Computed values

Formula; Space group; Theory; Result
Ca5Sr4Ba4; I4/m, no. 87; r2SCAN meta-GGA; "Vzz at the Ba nucleus -2.36 ×10²¹ V/m²; asymmetry parameter of the electric field gradient at Ba 0.19; absolute value of the nuclear quadrupole coupling constant of barium 13.4 MHz; highest ν_NQR(Ba) 6.76 MHz; Vzz at the Sr nucleus 1.62 ×10²¹ V/m²; asymmetry parameter of the electric field gradient at Sr 0.09"
epsilon-TiH2; I4/mmm; r2SCAN meta-GGA; "Vzz at the Ti nucleus -0.14 ×10²¹ V/m²; asymmetry parameter of the electric field gradient at Ti 0.00; absolute value of the nuclear quadrupole coupling constant of titanium 0.855 MHz; highest ν_NQR(Ti) 0.183 MHz; Vzz at the H nucleus 0.01 ×10²¹ V/m²"
VMoRu; P4/nmm; r2SCAN meta-GGA; "Vzz at the V nucleus 0.31 ×10²¹ V/m²; asymmetry parameter of the electric field gradient at V 0.00; absolute value of the nuclear quadrupole coupling constant of vanadium 0.392 MHz; highest ν_NQR(V) 0.084 MHz; Vzz at the Mo nucleus 3.46 ×10²¹ V/m²; asymmetry parameter of the electric field gradient at Mo 0.00"
Al3Mg4; P6/mmm, no. 191; r2SCAN meta-GGA; "Vzz at the Al nucleus 1.31 ×10²¹ V/m²; asymmetry parameter of the electric field gradient at Al 0.37; absolute value of the nuclear quadrupole coupling constant of aluminum 4.63 MHz; highest ν_NQR(Al) 1.36 MHz"